A surface Al atom (bonded to 3 O, and to Cl of the adsorbate; 0.3 Å above the adsorbate-free surface's top heavy atom) beside intact adsorbed SiMe3Cl on bare α-Al2O3(0001) (coverage 0.73 per nm²) was studied in r2SCAN+rVV10 (remark: at best metastable, as a reacted form is lower), where its bond length Al-O equals 1.71 Å and its bond length Al-Cl (to the adsorbate) equals 2.36 Å. Within r2SCAN+rVV10, an Al atom (in C4H10AlO; bonded to O and C, and to 2 N of the surface) of the adsorbed product of the step N-H* + AlMe2(OiPr) → N-AlMe(OiPr)* + CH4 on AlN(10-10) with one NH2 on each surface Al atom and one H on each surface N atom (adsorbed at an areal density of 1.08/nm²) (remark: the product may have lower forms) is found to have a bond length Al-O of 1.77 Å, a bond length Al-C of 1.98 Å, a shortest bond length Al-N (to the surface) of 1.92 Å, a longest bond length Al-N (to the surface) of 1.94 Å and a height above the adsorbate-free surface's top heavy atom of 0.1 Å. Within r2SCAN+rVV10, an Al atom (in C4H9AlO; bonded to O and C, and to 2 O of the surface) of the adsorbed product of the step O-AlMe(OiPr)* + H → O-AlMe(OCMe2)* + H2 (earlier: AlMe2(OiPr) monomer binds at O-H and loses Me as CH4) on α-cristobalite SiO2(101) with 4.9 single silanols per nm² (coverage 0.61 per nm²) (remark: the product may have lower forms) is found to have a bond length Al-O of 1.75 Å, a bond length Al-C of 1.94 Å, a shortest bond length Al-O (to the surface) of 1.73 Å, a longest bond length Al-O (to the surface) of 1.97 Å and a height above the adsorbate-free surface's top heavy atom of 0.9 Å.